Fe3Pd (space group Cmmm) by PET-OMat-S (machine-learned potential) → formation energy 0.04 eV per atom
intermetallic Cs$_{2}$MgPb (space group Cmcm) by MACE-MPA-0 (machine-learned potential) → formation energy -0.10 eV per atom
zirconium gallium nitride Zr$_{3}$GaN (space group Cmcm) by GGA-PBEsol → formation energy -1.19 eV per atom
Pd2PtB2 (space group C2) by GGA-PBEsol → formation energy -0.22 eV per atom